DFT results

Task: estimate the transition-state theory on rev-vdW-DF2//r2SCAN+rVV10 result for the reaction RuO4 → RuO3* + O* at a full inhibitor layer of trimethylamine (bound by NMe3 → C3H8N* + ½ H2; 3.2 per nm²) on clean (0001) facet of Ru (1.57 nm² slab cell, gas phase at 10 Pa) (remark: not checked against measurements; from a constrained structure, not a true saddle; with estimated vibrations).
Answer: log10 of the net turnover frequency in s⁻¹ at 150 °C, neglecting competing reactions 4.3, log10 of the net turnover frequency in s⁻¹ at 250 °C, neglecting competing reactions 4.1 and log10 of the net turnover frequency in s⁻¹ at 350 °C, neglecting competing reactions 3.7